crystal & symmetry & method & remark & result \\
\hline
monoclinic Sc₂CO & #15 & HSE06 & - & calculated band gap 0.23 eV \\
orthorhombic LaMgGa₆ & #25 & r²SCAN & - & optical reflectivity R at 450 nm 70 %; optical reflectivity R at 550 nm 73 %; optical reflectivity R at 633 nm 72 %; optical reflectivity R at 650 nm 73 % \\
monoclinic MnNi₄Cu₃ & #13 & r²SCAN & - & average Bader volume of Mn 10.4 Å³; average Bader volume of Ni 11.3 Å³; average Bader volume of Cu 11.3 Å³ \\
CaNiTa2N4 & Cmcm & r²SCAN & - & optical reflectivity R at 450 nm 40 %; optical reflectivity R at 550 nm 41 %; optical reflectivity R at 633 nm 38 %; optical reflectivity R at 650 nm 37 % \\
monoclinic Ba₂SrIn₂Sb₄ & #12 & r²SCAN+rVV10 & - & CIE L* 70; CIE a* -1; CIELAB b* (+ yellow, − blue) -2; C*_ab 2 \\
cubic RhCuZnIn & #216 & r²SCAN & - & absorptive part of the interband relative permittivity at 3 eV 7.7; absorptive part of the interband relative permittivity at 5 eV 7.3 \\
monoclinic InZrF₅ & #14 & r²SCAN & - & average electron effective mass 2.60 m0 \\
IrPt3 & P4/nmm & r²SCAN & - & ħω_p (intraband, unscreened) 6.82 eV; minimum Drude plasma frequency over polarization directions 5.88 eV; −Re(ε)/Im(ε) at a wavelength of 633 nm 1.1; solar energy absorption of an opaque layer 19 %; luminous transmittance of a 10 nm thick film 15 %; hyperbolic window width 0.00 eV \\
tetragonal ErRh₂B₂C & #139 & r²SCAN & - & optical reflectivity R at 450 nm 51 %; optical reflectivity R at 550 nm 50 %; optical reflectivity R at 633 nm 50 %; optical reflectivity R at 650 nm 50 % \\
orthorhombic Ti₃Pt₄In & #51 & r²SCAN & - & V_zz(In) -2.50 ×10²¹ V/m²; asymmetry parameter of the electric field gradient at In 0.55; In NQCC (absolute value) 46.6 MHz; max. NQR freq. (In) 7.57 MHz \\
NaTlAl2Cl8 & R-3 & r²SCAN+rVV10 & - & calculated smallest direct gap including spin–orbit coupling (SOC) 5.18 eV \\
tetragonal Ir₄Al₈B & #142 & r²SCAN & - & plasma energy ħω_p 1.93 eV; v_F,rms 2.55 ×10⁵ m/s; ρλ 36.2 ×10⁻¹⁶ Ω m²; min. plasma freq. 1.22 eV; largest principal value of ω_p 2.21 eV; ρλ along the most favorable axis 28.0 ×10⁻¹⁶ Ω m² \\
Rb2InAt6O18 & R-3 & r²SCAN & - & total m_s (with SOC) 0.99 μB per formula unit \\
trigonal InTiTe₂ & #164 & r²SCAN+rVV10 & - & absorptive part of the interband relative permittivity at 0.5 eV 39; absorptive part of the interband relative permittivity at 0.75 eV 14; absorptive part of the interband relative permittivity at 1 eV 6.8; absorptive part of the interband relative permittivity at 1.25 eV 7.5; absorptive part of the interband relative permittivity at 1.5 eV 8.2; absorptive part of the interband relative permittivity at 2 eV 12 \\
CaAcPH2 & Cmcm & r²SCAN & - & E_hull 21 meV atom⁻¹; cohesive energy 3.82 eV atom⁻¹; ρ 5.27 g cm⁻³; formation energy with SOC -1.082 eV atom⁻¹ \\
tetragonal CaRh₄Ga₈ & #139 & r²SCAN & metallic, and in good metals electrons carry most of the heat & B/G ratio 2.05; compressional wave velocity 5.21 km s⁻¹; transverse sound velocity 2.83 km s⁻¹; average acoustic velocity 3.16 km s⁻¹; Debye temperature T_D 375 K; κ_ph,min 0.96 W/mK \\